DFT results

crystal	space group	observed	theory	result
Cu₂SiS₃	P2₁/c	Cu2SiS3 (phase not stated): band gap 2.56 eV	HSE	calculated band-gap energy 2.52 eV
Ca₃Pt₃Al	Cmcm	-	r²SCAN	net magnetization 0.00 μ_B/atom